Calculated properties

compound & system & method & remark & result \\
\hline
InGaZnO$_{4}$ in the amorphous phase & In atom (bonded to 5 O; to 6 O without the defect; 2.33 Å from the defect) at an O vacancy holding one H (charge +1; as H on metal; the missing O was bonded to 1 In, 1 Ga and 2 Zn; nearest metals Ga at 1.9 Å, In at 2.3 Å, Zn at 2.6 Å, Zn at 3.1 Å and In at 3.6 Å) & LAK on r2SCAN geometries & such values missed their lab check, which had only other elements; a learned potential made the glass; includes a lasting rearrangement of the glass & ¹¹⁵In C_Q -255 MHz \\
amorphous In-Ga-Zn oxide (In:Ga:Zn = 2:1:1) & In atom (bonded to 7 O; 2.99 Å from the defect) at an O vacancy holding two H (charge +2; as one H on metal and a hydroxyl; the missing O was bonded to 3 In and 1 Zn; nearest metals Zn at 1.8 Å, In at 2.1 Å, In at 2.4 Å, In at 2.4 Å and Ga at 3.8 Å) & DFT-r2SCAN & such values missed their lab check, which had only other elements; a learned potential made the glass; the sign means little, as η is near 1 & ¹¹⁵In C_Q 156 MHz; asymmetry parameter of the nuclear quadrupole interaction 0.98 \\
amorphous oxide with a metal composition of In:Ga:Zn = 3:1:2 & In atom (bonded to 5 O at 2.11 to 2.29 Å), pristine, quenched model 3 & HSE06 on r2SCAN geometries & such values missed their lab check, which had only other elements; a learned potential made the glass & ¹¹⁵In C_Q 157 MHz \\
In$_{2}$O$_{3}$ in the amorphous phase & In atom (bonded to 5 O; 2.82 Å from the defect) at interstitial H (charge -1; as a hydroxyl; nearest metals In at 2.5 Å, In at 2.5 Å, In at 2.6 Å, In at 2.8 Å and In at 2.8 Å) & DFT-r2SCAN & such values missed their lab check, which had only other elements; a learned potential made the glass; it may ionize in a larger cell; metals trap two of the electrons, and in HSE06 such forms are almost never as stable as charge +1; includes a lasting rearrangement of the glass & ¹¹⁵In C_Q 126 MHz; asymmetry parameter of the nuclear quadrupole interaction 0.52 \\